Calculated properties

We ran r²SCAN+rVV10 on the reaction WF6 → WF5* + F* at a full inhibitor layer of aniline (bound by aniline → C6H6N* + ½ H2; 2.7 per nm²), less one molecule per cell, on W (110), bare (1.48 nm² cell) (remark: not checked against measurements) and found that its transition-state energy relative to the separated reactants is -3.31 eV, its activation barrier from the adsorbed state is 0.13 eV, its ΔETS = ETS(with inhibitor) − ETS(without inhibitor), best site on each surface is -1.21 eV and its ΔE, separated reactants → adsorbed products is -3.46 eV.
We ran rev-vdW-DF2//r²SCAN+rVV10 on the reaction O-H* + Hf(NMe2)4 → O-Hf(NMe2)3* + HNMe2 (Hf(NMe2)4 = tetrakis(dimethylamido)hafnium) at a full inhibitor layer of octylphosphonic acid (bound by OctPO3H2 + OH* → PC8H17O3* + H* + H2O; 5.0 per nm²) on amorphous HfO2 with 6.7 OH per 100 Å² of surface (1.19 nm² cell) (remark: not checked against measurements; from a constrained structure, not a true saddle; one patch of a glass that a learned potential made; the reference layer relaxed to a lower form) and found that its transition-state energy relative to the separated reactants is 15.78 eV, its activation barrier from the adsorbed state is 16.30 eV and its ΔETS = ETS(with inhibitor) − ETS(without inhibitor), best site on each surface is 17.45 eV.
We ran optB88-vdW//r²SCAN+rVV10 on the reaction HfCp(NMe2)3 → Hf(C5H5)(NMe2)2* + NMe2* (HfCp(NMe2)3 = (cyclopentadienyl)tris(dimethylamido)hafnium) on 1 ML H(fcc)/Ru(0001) (1.01 nm² cell) (remark: r2SCAN+rVV10 missed its lab check on barriers; an approximate top, which may be no true saddle; crowded by its periodic images) and found that its transition-state energy relative to the separated reactants is 0.43 eV.